## P solute at a Σ17 [001](410) symmetric tilt GB in fcc Cu, substituting for Cu 2.2 Å from the boundary plane, one solute atom per 0.79 nm²
DFT-r2SCAN results
remark: this method missed its lab check
segregation energy ΔE_seg from a bulk Cu substitutional site (negative if bound): -0.32 eV